1. Zr$_{4}$N (space group Pm$\bar{3}$m, no. 221), S at the N position, 1 in every 8 substituted: r2SCAN meta-GGA electronic DOS in a window of about ±0.4 eV centered on the Fermi energy 0.787 states/eV per atom